Simulation summary

r2SCAN on HSE06 geometries gives a nearest-neighbor $\mathrm{Li_{Al}}$–$\mathrm{S_{N}}$ pair in w-aluminum nitride (charge 0, spin 1/2, about Cs symmetry, nucleus: N with 3 Al at 1.89 to 1.90 Å and 1 Li at 2.21 Å, with the most spin) (remark: in a test radical the isotropic part was over 25% off the all-electron value) a ¹⁴N isotropic hyperfine coupling constant of 41.6 MHz and a ¹⁴N anisotropic hyperfine constant b (A∥ = a + 2b) of 33.5 MHz.

DFT-HSE06 predicts that the point defect $\mathrm{Be_{B}}$ in h-boron nitride (P6$_{3}$/mmc, No. 194) (at the measured lattice, charge 0, spin 1/2, about C2v symmetry, nucleus: N with 2 B at 1.44 Å and 1 Be at 1.58 Å, with the most spin) has a ¹⁴N isotropic hyperfine coupling constant of 14.3 MHz, a ¹⁴N anisotropic hyperfine constant b (A∥ = a + 2b) of 22.7 MHz, a C$_{Q}$(¹⁴N) of 4.47 MHz, an asymmetry parameter η of 0.72, a ∫(ρ↑ − ρ↓) dV over the atom's Voronoi cell of 0.459 electrons and a l = 0 projected spin population in the atom's PAW sphere of 0.011 electrons.

r2SCAN on HSE06 geometries gives a nearest-neighbor $\mathrm{Mn_{Ga}}$–$\mathrm{F_{i}}$ pair in alpha-gallium nitride (charge -1, spin 2, about Cs symmetry, nucleus: N with 1 Mn at 1.95 Å and 3 Ga at 1.95 to 1.96 Å, 1.95 Å from the atom with the most spin) (remark: in a test radical the isotropic part was over 25% off the all-electron value) a ¹⁴N isotropic hyperfine coupling constant of -2.09 MHz and a ¹⁴N anisotropic hyperfine constant b (A∥ = a + 2b) of -0.69 MHz.